- a free-standing (11-20) film of 8 cation layers cut from hexagonal (P-3m1) La2O3, indexed on a 3.9 × 3.9 × 6.1 Å cell, with 4 H2O taken up on each face per 41 Å² cell: r²SCAN+rVV10 (remark: this method missed its lab check) surface energy (mean of both faces, relative to the crystal and free H2O at 0 K) -0.79 J/m2, [E(slab + n H2O) − E(bare slab) − n E(H2O)]/n -1.361 eV
- slab model of the monoclinic HfO2 (111) surface (P21/c, free-standing, 5 cation layers), after adsorption of 3 HCl per 49 Å² on each of the two surfaces: r²SCAN+rVV10 (remark: not checked against measurements) surface energy (mean of both faces, relative to the crystal and free HCl at 0 K) 0.11 J/m2, ΔE vs. bulk m-phase (P21/c) and free HCl at 0 K 32.3 meV per cation
- vacuum-separated ZrO2 (211) slab containing 5 cation planes and constructed from the antipolar orthorhombic structure (space group Pbca), orientation given for a 10.1 × 5.3 × 5.1 Å bulk cell, each surface carrying 3 adsorbed HF per 91 Å²: r²SCAN on r²SCAN+rVV10 geometries (remark: not checked against measurements) surface energy (mean of both faces, relative to the crystal and free HF at 0 K) 0.19 J/m2, ΔE vs. bulk m-phase (P21/c) and free HF at 0 K 94.6 meV per cation, ΔE_bulk of the parent phase relative to the m-phase (P21/c) 39.8 meV per cation, [E(slab + n HF) − E(bare slab) − n E(HF)]/n -1.991 eV
- substrate-free Hf0.5Zr0.5O2 film with a thickness of 10 cation layers, cut parallel to the (111) plane of the polar Pca21 crystal, adsorbed OH⁻/H⁺ pairs at 1 per 45 Å² (anion on the positive face, cation on the negative), alternately stacked Hf and Zr planes, polar direction parallel to c: one-shot HSE06 on r²SCAN+rVV10 orbitals and geometries (remark: not checked against measurements) surface energy (mean of both faces, relative to the crystal and free H2O at 0 K) 0.95 J/m2, ΔE vs. bulk m-phase (P21/c) and free H2O at 0 K 200.9 meV per cation, ΔE_bulk of the parent phase relative to the m-phase (P21/c) 66.1 meV per cation, H2O uptake energy of the bare film, normalised to the number of charge pairs placed on its faces (negative if favourable) -2.695 eV
- hexagonal cobalt (Co) (P63/mmc), (40-43)-oriented surface, miscut from (10-11), no reconstruction, short first interlayer spacing on the terrace, lowest-energy step-edge termination (PBEsol), minimum coordination number 8 at Co: DFT (PBEsol) (remark: not checked against measurements) surface energy 2.87 J/m2 [measured: Co (Fm-3m): mean surface energy 1.95 J/m² (solid at melting point)]